Calculated properties

Formula, Space group, System, Method, Remark, Work function [eV]
hexagonal Hf2Si (10-10), P-62m, t_film = 18.8 Å, vdW-DF2, -, 3.52
hexagonal Co3Mn (11-20), P-6m2, t_film = 4.9 Å, HSE06, "doubtful: the cells may differ in a second way, such as a distortion that only some of them made, so their differences needn't come from the stated change", 4.10